Calculated properties

| compound | space group | theory | volume per atom [Å^3/atom] |
|---|---|---|---|
| Mg7Au | Im-3m | r2SCAN | 20 |
| Ba2PdWO6 | Fm-3m | PBE | 14 |